First-principles data

MoReS2Se2 in Cm, +1.6% biaxial strain in the (100) plane, other dimensions held; PBE+D3(BJ); average nearest-neighbor distance 2.433 Å; shortest center-to-vertex distance in the Mo coordination polyhedron 2.403 Å; longest Mo bond length in the first coordination shell 2.585 Å
BaO₆SrTi₂ in Cm, monoclinic, +1.6% equibiaxial strain in (010), other strain components zero; PBEsol; average nearest-neighbor distance 2.045 Å; shortest center-to-vertex distance in the Ba coordination polyhedron 2.788 Å; longest Ba bond length in the first coordination shell 2.963 Å
CuPdNiSn in F-43m, on the lattice of CuPdNiGa; PBE; average nearest-neighbor distance 2.572 Å; mean distance d_avg of the 8 nearest atoms from the Sn site 2.572 Å
AlInN₂ in Pmc2₁, orthorhombic, +2.4% equibiaxial strain in (001), other strain components zero; PBE; average nearest-neighbor distance 2.002 Å; shortest center-to-vertex distance in the Al coordination polyhedron 1.918 Å; longest Al bond length in the first coordination shell 1.986 Å
Hg4ZnS2Se3 in Imm2, on the lattice of Cd4ZnS2Se3; PBEsol; average nearest-neighbor distance 2.475 Å; mean distance d_avg of the 4 nearest atoms from the Hg site 2.598 Å
Co₂Si₂TaTi in Pmn2₁, orthorhombic, +1.5% strain along the [001] axis, no transverse cell relaxation; PBEsol; average nearest-neighbor distance 2.381 Å; shortest center-to-vertex distance in the Ti coordination polyhedron 2.590 Å; longest Ti bond length in the first coordination shell 2.873 Å
F₆MnNaV in P4₂nm, tetragonal, +1% equibiaxial strain in (001), other strain components zero; r2SCAN; average nearest-neighbor distance 2.002 Å; shortest center-to-vertex distance in the F coordination polyhedron 1.940 Å; longest F bond length in the first coordination shell 2.505 Å
SnSi5C6 in Cm, +2.4% biaxial strain in the (001) plane, other dimensions held; PBEsol; average nearest-neighbor distance 1.924 Å; shortest center-to-vertex distance in the Si coordination polyhedron 1.850 Å; longest Si bond length in the first coordination shell 2.007 Å
Mg3Zn2O5 in R-3m, -3% uniaxial strain along [1-100], other dimensions held; PBEsol; average nearest-neighbor distance 2.071 Å; shortest center-to-vertex distance in the O coordination polyhedron 2.059 Å; longest O bond length in the first coordination shell 2.130 Å
AuIn₄ in I4/mmm, tetragonal, fixed CuIn₄ cell; PBE; average nearest-neighbor distance 3.108 Å; mean distance d_avg of the 8 nearest atoms from the Au site 2.979 Å
LaYSc2O6 in P-3m1, +2.25% biaxial strain in the (0001) plane, other dimensions held; LDA; average nearest-neighbor distance 2.102 Å; shortest center-to-vertex distance in the O coordination polyhedron 1.992 Å; longest O bond length in the first coordination shell 2.132 Å
BaO₃Ti in Pm3̄m, cubic, fixed BaSnO₃ cell; PBEsol; average nearest-neighbor distance 2.232 Å; mean distance d_avg of the 6 nearest atoms from the Ti site 2.062 Å